Simulation summary

Compound; Space group; Functional; Remark; Result
ordered W0.875Mo0.125; R-3m; DFT-r2SCAN; 47% if the elements aren't told apart; proportion of the equilibrium particle surface occupied by the dominant facet type 24 %
TiVB4; Immm; DFT-r2SCAN; 91% if the elements aren't told apart; proportion of the equilibrium particle surface occupied by the dominant facet type 64 %
Hf4NbN5; I4/m; DFT-r2SCAN; 100% if the elements aren't told apart; proportion of the equilibrium particle surface occupied by the dominant facet type 66 %
Hf6Zr3N; Cmc2_1; r²SCAN+rVV10; 33% if the elements aren't told apart; proportion of the equilibrium particle surface occupied by the dominant facet type 22 %
Sc3UN4; Cmmm; DFT-r2SCAN; 100% if the elements aren't told apart; proportion of the equilibrium particle surface occupied by the dominant facet type 68 %
Ca2Ga3Si; Pmm2; r²SCAN+rVV10; 69% if the elements aren't told apart; proportion of the equilibrium particle surface occupied by the dominant facet type 51 %
Sc5GeS4; I4/m; DFT-r2SCAN; 100% if the elements aren't told apart; proportion of the equilibrium particle surface occupied by the dominant facet type 66 %
beta-TiCu4; -; DFT-r2SCAN; 28% if the elements aren't told apart; proportion of the equilibrium particle surface occupied by the dominant facet type 17 %
Sc6GeSe5; C2/m; r²SCAN+rVV10; 99% if the elements aren't told apart; proportion of the equilibrium particle surface occupied by the dominant facet type 66 %
Y5Bi4Te; I4/m; r²SCAN+rVV10; 100% if the elements aren't told apart; proportion of the equilibrium particle surface occupied by the dominant facet type 67 %
Y2SiS; I4_1/amd; DFT-r2SCAN; 95% if the elements aren't told apart; proportion of the equilibrium particle surface occupied by the dominant facet type 62 %
ordered CaMg0.5Zn1.5; R-3m; r²SCAN+rVV10; 32% if the elements aren't told apart; proportion of the equilibrium particle surface occupied by the dominant facet type 21 %
WMo4; C2/m; DFT-r2SCAN; 58% if the elements aren't told apart; proportion of the equilibrium particle surface occupied by the dominant facet type 13 %
NiFeV4O12; P2/m; DFT-r2SCAN; -; "proportion of the equilibrium particle surface occupied by the dominant facet type 24 %; flatness of the crystal's equilibrium form 1.399; elongation of the Wulff polyhedron 1.03"
ZnBe2Se3; Cc; r²SCAN+rVV10; -; "proportion of the equilibrium particle surface occupied by the dominant facet type 33 %; sphericity of the Wulff shape 0.90"
Y3MgZn4; R-3m; r²SCAN+rVV10; 47% if the elements aren't told apart; proportion of the equilibrium particle surface occupied by the dominant facet type 28 %
Cd2ZnTe3; Cc; r²SCAN+rVV10; -; "proportion of the equilibrium particle surface occupied by the dominant facet type 33 %; sphericity of the Wulff shape 0.90"
ordered Mn2Ga0.5Al0.5; P-1; DFT-r2SCAN; 53% if the elements aren't told apart; proportion of the equilibrium particle surface occupied by the dominant facet type 23 %
MnRu6Si5; P-3m1; DFT-r2SCAN; 96% if the elements aren't told apart; proportion of the equilibrium particle surface occupied by the dominant facet type 49 %
MgZr5N6; C2/m; DFT-r2SCAN; 100% if the elements aren't told apart; proportion of the equilibrium particle surface occupied by the dominant facet type 66 %
Fe6CoGe; I4/mmm; DFT-r2SCAN; 56% if the elements aren't told apart; proportion of the equilibrium particle surface occupied by the dominant facet type 38 %
Ti4CN; Imma; DFT-r2SCAN; 77% if the elements aren't told apart; proportion of the equilibrium particle surface occupied by the dominant facet type 52 %
Zr8C3N4; I4/mmm; DFT-r2SCAN; 99% if the elements aren't told apart; proportion of the equilibrium particle surface occupied by the dominant facet type 67 %
Y4AsSe3; I4/mmm; DFT-r2SCAN; 100% if the elements aren't told apart; proportion of the equilibrium particle surface occupied by the dominant facet type 66 %